{"compound": "restructured fluorinated (-111)-oriented monoclinic ZrO₂ surface with F, after exchanging 2.3 × 10¹⁴ O atoms/cm² for 2 F apiece", "system": "surface area of 1.33 nm² per cell", "method": "r2SCAN+rVV10", "remark": "a rebuilt layer, which a real surface needn't reach", "N_broken (back bonds, per cell)": 5}
{"compound": "Ge(100)-2×1:H, with a single H on every dimer atom", "system": "reaction Ge-H* + GeCl4 → Ge-Cl* + GeHCl3, A = 1.28 nm² per cell", "method": "optB88-vdW//r2SCAN+rVV10", "remark": "r2SCAN+rVV10 missed its lab check on barriers", "activation energy Ea referenced to the adsorbed state [eV]": 0.94, "saddle-point energy relative to the isolated reactants [eV]": 0.48}
{"compound": "Al(N(CH₃)₂)I(ads) → Al(N(CH₃)₂)(ads) + I(ads) on γ-TiAl(110) (Al termination)", "method": "RPBE//rev-vdW-DF2", "remark": "this method puts whole depositions too far uphill", "energy of reaction with all species adsorbed separately [eV]": 0.73}
{"compound": "fragmentation of adsorbed C₂H₅ into CH₃ and CH₂ adspecies on Si-terminated Mo₅Si₃(110)", "method": "harmonic transition-state theory on r2SCAN+rVV10//rev-vdW-DF2", "remark": "the same calculation in rev-vdW-DF2 missed its lab check on barriers", "log₁₀ of the forward rate constant kf (s⁻¹) at 200 °C": -10.5, "log₁₀ of the forward rate constant kf (s⁻¹) at 300 °C": -6.5, "log₁₀ of the forward rate constant kf (s⁻¹) at 400 °C": -3.6, "common logarithm of the rate constant of the back reaction in s⁻¹ per site, at 300 °C and unit coverages": -7.7}
{"compound": "*Al(CH₃CH(CH₂)CH₃)3Cl → *Al(CH₃CH(CH₂)CH₃)2Cl + *CH₃CH(CH₂)CH₃ on Al₃Ta(110) (Al-terminated)", "method": "r2SCAN+rVV10//rev-vdW-DF2", "remark": "this method puts whole depositions too far uphill; a pose with a barely broken bond is lower", "energy of reaction with all species adsorbed separately [eV]": -0.56}
{"compound": "the reaction Mo(NH2)F5* + H* → Mo(NH2)F4* + HF* on Mo/N-terminated β-Mo2N(001)", "method": "harmonic transition-state theory on r2SCAN+rVV10//rev-vdW-DF2", "remark": "the same calculation in rev-vdW-DF2 missed its lab check on barriers; may include the slab's own magnetism", "lg(kf/s⁻¹) at 200 °C, site-normalised, unit coverages": -2.3, "lg(kf/s⁻¹) at 300 °C, site-normalised, unit coverages": 0.2, "lg(kf/s⁻¹) at 400 °C, site-normalised, unit coverages": 1.9, "common logarithm of the rate constant of the back reaction in s⁻¹ per site, at 300 °C and unit coverages": -5.8}
{"compound": "the gas-phase abstraction NbCl5 + H → NbCl4 + HCl", "method": "PBE0-D3(BJ)//ωB97X-D3(BJ)", "remark": "the same calculation in ωB97M-V missed its lab check on activation energies", "enthalpy barrier at 298 K with respect to the free reactants on the doublet potential energy surface [kJ mol⁻¹]": 0.4}
{"compound": "titanium at the Σ5 [001](310) symmetrical tilt grain boundary in fcc copper", "system": "substitutional at Cu site, 1.24 solute atoms/nm²", "method": "r2SCAN", "minimum Ti–Cu separation [Å]": 2.65, "expansion normal to the boundary relative to the clean boundary [Å]": 0.04}
{"compound": "gaseous Ru(EtCp)Me", "system": "name: (ethylcyclopentadienyl)(methyl)ruthenium", "method": "ωB97X-D3(BJ)", "min. Ru-C distance (centre to ligand) [Å]": 2.056, "longest Ru–C distance from the central atom to a ligand [Å]": 2.217, "C-Ru-EtCp angle [degrees]": 141}
{"compound": "bare Mo(110) slab", "system": "reaction MoCl5 → MoCl4* + Cl* at a full inhibitor layer of acetic acid (bound by AcOH → C2H3O* + O* + ½ H2; 3.9 per nm²), A = 1.54 nm² per cell", "method": "r2SCAN+rVV10", "remark": "not checked against measurements", "ΔE_rxn (separated reactants → adsorbed products) [eV]": -3.36}
{"compound": "gaseous [ZnHCl]2", "method": "PBE0-D3(BJ)", "molecular dipole moment [D]": 0.01, "highest occupied molecular orbital eigenvalue, ε_HOMO [eV]": -8.43, "computed HOMO-LUMO energy gap [eV]": 7.72, "ZPE [kJ mol⁻¹]": 40.6, "absolute entropy at 298 K (standard state) [J/(mol K)]": 358, "strongest IR band position (harmonic) [1/cm]": 1972}
{"compound": "tetragonal (P42/nmc) Hf₀.₅Zr₀.₅O₂ co-doped with Gd on 6.25% and Si on 3.12% of the cation sites, with compensating vacancies on 1.56% of the O sites", "system": "zero stress, one Zr₁₅Hf₁₄Gd₂SiO₆₃ special quasirandom structure (SQS)", "method": "PBEsol", "remark": "the same calculation in r2SCAN+rVV10 missed its lab check", "ΔE relative to the polar Pca2_1 phase [meV per formula unit]": -17.6}
{"compound": "Ru(0001)/amorphous HfO₂/Ru(0001) stack", "system": "O atom (bonded to 4 Hf at 2.11 to 2.27 Å; 3.3 Å into the amorphous HfO2 from the electrode's outer plane) in a stack", "method": "LAK ΔSCF on r2SCAN geometries", "remark": "atoms' shifts narrowly missed their lab check; one small model of the interface; the stack has a lower, rebuilt form; the oxide's binding energies are probably too high", "binding energy of the oxygen 1s core level from the Fermi energy, calibrated using one experimental line [eV]": 530.37}
{"compound": "InGaZnO₄", "space_group": "P2/m", "system": "Va_In–W_In, Ga and Zn ordered in rows, charge 0, on the In site with 6 O at 2.15 to 2.21 Å and the In site with 6 O at 2.17 to 2.23 Å, atom: W with 6 O at 1.83 to 2.17 Å, part of the defect", "method": "r2SCAN ΔSCF", "remark": "such values missed their lab check, which had only other elements; less sure, as charge may have moved towards the hole", "W 4f core-level shift with respect to W_Ga in the +3 charge state [eV]": -1.15, "core-hole screening contribution to the W 4f binding-energy shift with respect to substitutional W_Ga with charge +3 [eV]": -0.06}
{"compound": "the gas-phase oxidative addition CoCp(CO) + CH3OH → CoH(CH3O)Cp(CO)", "method": "ωB97M-V//ωB97X-D3(BJ)", "remark": "this method missed its lab check on activation energies", "H(TS) − H(separated reactants) at 298 K on the triplet (S = 1) surface [kJ mol⁻¹]": 133.8}
{"compound": "interstitial O in an amorphous Al₂O₃ stack with W(110) electrodes on both sides and 6.2 extra O per nm²", "system": "interface 2, 1.3 Å from the electrode's surface plane, 8.8×10¹³ /cm²", "method": "PBEsol", "remark": "one site in one model; only its sign was checked against measurements", "electron Schottky barrier shift (positive if the effective work function rises) [eV]": 0.06}
{"compound": "amorphous mixed oxide of indium, gallium and zinc in the atomic proportions 1:1:2", "system": "Ga atom (bonded to 4 O at 1.79 to 1.87 Å), defect-free, melt-quenched sample 1", "method": "r2SCAN", "remark": "such values missed their lab check; a learned potential made the glass", "NQCC C_Q for Ga-71 [MHz]": 15.8, "electric field gradient asymmetry parameter": 0.55}
{"compound": "AlN", "space_group": "P63mc", "system": "Zn on Al's site at the prismatic stacking fault on (11-20), with a shift of 1/2[1-101], charge -1", "method": "r2SCAN", "remark": "not checked against measurements", "segregation energy at the site closest to the fault plane (negative = bound) [eV]": -0.274}
{"compound": "O vacancy with 2 La in place of Hf and Zr beside it near the interface of orthorhombic Hf0.5Zr0.5O2(100) on amorphous SiO2", "system": "0.3 Å deep in the o-phase Hf₀.₅Zr₀.₅O₂, relative to interface 1", "method": "r2SCAN", "remark": "one site in one model; a metastable level in HSE06; the same calculation in HSE06 missed its lab check", "trap level Et(0/-1) referenced to EV of orthorhombic Hf₀.₅Zr₀.₅O₂ [eV]": 4.04, "trap level Et(-1/-2) referenced to EV of orthorhombic Hf₀.₅Zr₀.₅O₂ [eV]": 3.99}
{"compound": "electron-impact fragmentation of CH₂FCHF₂ gas into a rearranged CHF₂CH₂⁺ cation and the atomic anion F⁻", "system": "parent molecule: 1,1,2-trifluoroethane", "method": "ωB97M-V//ωB97X-D3(BJ)", "remark": "not checked against measurements", "thermochemical threshold Eth(0 K) [eV]": 8.88}
{"compound": "gaseous Mo(O)H⁺", "system": "triplet, cation of: hydridooxomolybdenum", "method": "ωB97X-D3(BJ)", "zero point energy (ZPE) [eV]": 0.228}
{"compound": "amorphous Si₃N₄ with 4.3×10¹⁴ cm⁻² NH₂ and 4.3×10¹⁴ cm⁻² NH", "system": "TaCl5 adsorbed, A = 1.16 nm² per cell", "method": "r2SCAN+rVV10", "remark": "not checked against measurements; includes a surface proton's move; one patch of a glass that a learned potential made; the slab has a lower form", "E_ads of the molecule (negative = bound) [eV]": -1.99}
{"compound": "2H-MoS2", "space_group": "P63/mmc", "system": "interstitial Ar", "method": "r2SCAN+rVV10", "Bader charge on Ar for defect charge state q = 0 [e]": -0.01}
{"compound": "W", "space_group": "Im-3m", "system": "jump of one solute Sn atom into a neighboring W vacancy, hop length 2.74 Å, hop vector (0.5, 0.5, 0.5) in units of the lattice vectors a, b, c", "method": "PBEsol + a wind-force scattering model", "remark": "the same calculation in r2SCAN missed its lab check; its sign is often wrong in transition metals", "electron-wind coefficient K = Z*_wind ρ for current along the jump (negative for a push along the electron flow) [μΩ·cm]": 43}